Calculated properties

Compound; Symmetry; Method; Spectral reflectance at 589 nm [%]; Refractive index at a wavelength of 589 nm; Extinction coefficient at 589 nm; Refractive index at a wavelength of 193 nm; Extinction coefficient at 193 nm
orthorhombic Zn2AgGaSe4; Amm2, #38; PBEsol; 26.59; 2.991; 0.606; 1.966; 2.286